Calculated properties

gas-phase reaction SiH3(NH2) → SiH2(NH2) + H by ωB97M-V//PBE0-D3(BJ) → DH_298 (bond dissociation enthalpy) 381.2 kJ/mol, free energy change ΔG for the reaction at 298 K, 1 bar 347 kJ/mol, free energy change ΔG for the reaction at 500 K, 1 bar 323 kJ/mol, free energy change ΔG for the reaction at 700 K, 1 bar 298 kJ/mol
gas-phase reaction GaH3(PMe3) → GaH3 + PMe3 by r2SCAN-D4//PBE0-D3(BJ) (remark: this method missed its lab check) → DH_298 (bond dissociation enthalpy) 110.1 kJ/mol
gas-phase reaction WCl2(NH2)4 → WCl(NH2)4 + Cl by ωB97M(2)//PBE0-D3(BJ) → DH_298 (bond dissociation enthalpy) 245.1 kJ/mol
the gas-phase reaction TaCl4(OiPr) → TaCl4 + OiPr by r2SCAN-D4//PBE0-D3(BJ) (remark: not checked against measurements) → DH_298 (bond dissociation enthalpy) 392.3 kJ/mol
gas-phase reaction In(NEt2)3 → In(NEt2)2 + NEt2 by PBE0-D3(BJ) (remark: not checked against measurements) → DH_298 (bond dissociation enthalpy) 211.5 kJ/mol, entropy of reaction, ΔS_rxn (T = 298 K, P = 1 bar) 212 J/(mol K)
the gas-phase reaction Ta(GeH3)Cl4 → TaCl4 + GeH3 by r2SCAN-D4//PBE0-D3(BJ) (remark: not checked against measurements) → DH_298 (bond dissociation enthalpy) 169.3 kJ/mol
gas-phase reaction Si(NMe2)3(OH) → Si(NMe2)3 + OH by CCSD(T)//PBE0-D3(BJ) (remark: not checked against measurements) → DH_298 (bond dissociation enthalpy) 559.7 kJ/mol
gas-phase reaction Li(OtBu) → Li + OtBu by CCSD(T)//PBE0-D3(BJ) (remark: not checked against measurements) → DH_298 (bond dissociation enthalpy) 389.8 kJ/mol
gas-phase reaction Ta(NEt)(OtBu)3 → Ta(NEt)(OtBu)2 + OtBu by ωB97M(2)//PBE0-D3(BJ) (remark: not checked against measurements) → DH_298 (bond dissociation enthalpy) 494.1 kJ/mol
gas-phase reaction Ge(NMe2)3(OH) → Ge(NMe2)2(OH) + NMe2 by CCSD(T)//PBE0-D3(BJ) (remark: not checked against measurements) → DH_298 (bond dissociation enthalpy) 319.9 kJ/mol
the gas-phase reaction Sn(guan)2 → Sn(guan) + guan, guan: N,N'-diisopropyl-2-dimethylamidoguanidinato by ωB97M(2)//PBE0-D3(BJ) (remark: not checked against measurements) → DH_298 (bond dissociation enthalpy) 305.9 kJ/mol
gas-phase reaction SnH3I → SnH3 + I by ωB97M-V//PBE0-D3(BJ) → DH_298 (bond dissociation enthalpy) 259.9 kJ/mol, free energy change ΔG for the reaction at 298 K, 1 bar 223 kJ/mol, free energy change ΔG for the reaction at 500 K, 1 bar 197 kJ/mol, free energy change ΔG for the reaction at 700 K, 1 bar 172 kJ/mol
the gas-phase reaction VO(OtBu)3 → VO(OtBu)2 + OtBu by ωB97M(2)//PBE0-D3(BJ) (remark: not checked against measurements) → DH_298 (bond dissociation enthalpy) 395.6 kJ/mol
gas-phase reaction Te(tBu)Cl → TeCl + tBu by ωB97M(2)//PBE0-D3(BJ) (remark: spin-orbit coupling is treated only roughly) → DH_298 (bond dissociation enthalpy) 214.5 kJ/mol
gas-phase reaction TaO(OEt)3 → TaO(OEt)2 + OEt by r2SCAN-D4//PBE0-D3(BJ) (remark: not checked against measurements) → DH_298 (bond dissociation enthalpy) 457.8 kJ/mol
gas-phase reaction YCl2(SMe) → YCl2 + SMe by r2SCAN-D4//PBE0-D3(BJ) (remark: not checked against measurements) → DH_298 (bond dissociation enthalpy) 355.9 kJ/mol